Simulation summary

| Compound | Symmetry | Case | Method | Remark | Result |
|---|---|---|---|---|---|
| Sn(SeO3)2 | Pa-3, cubic | - | r2SCAN | - | mean on site force constant (Sn) 430 N/m; mean on site force constant (Se) 537 N/m; mean on site force constant (O) 251 N/m |
| FeP3 | P-1, triclinic | n-type carriers | r2SCAN + spin-orbit coupling | The undoped crystal's own electrons and holes change the coefficient by 10 μV/K or more up to 10¹⁸ per cm³ at 600 K and up to 10¹⁹ at 900 K, and the second set's often at heavier doping and lower temperature too. Those values hang on the gap, and on giving electrons and holes the same relaxation time. r2SCAN usually makes a gap too narrow | Seebeck coefficient at 900 K (doping 1e+18 per cm³) -198 μV/K; Seebeck coefficient at 900 K (doping 1e+19 per cm³) -477 μV/K; Seebeck coefficient at 900 K (doping 1e+20 per cm³) -372 μV/K; Seebeck coefficient at 900 K (doping 1e+21 per cm³) -180 μV/K |
| BaSr3Ti4O12 | P4/mmm | - | r2SCAN | - | mean electronic permittivity 5.74 |
| ZrPtSi | Pnma, orthorhombic | hole carriers | r2SCAN + spin-orbit coupling | The undoped crystal's own electrons and holes change the coefficient by 10 μV/K or more up to 10²¹ per cm³ at 300 K, up to 10²¹ at 600 K and up to 10²¹ at 900 K, and the second set's often at heavier doping and lower temperature too. Those values, of which some even have their sign reversed, hang on the overlap, and on giving electrons and holes the same relaxation time. HSE06 gives these bands no gap | highest power factor over relaxation time (300 K) 10 ×10¹⁰ W/(m K² s); highest power factor over relaxation time (600 K) 12 ×10¹⁰ W/(m K² s); highest power factor over relaxation time (900 K) 7.0 ×10¹⁰ W/(m K² s) |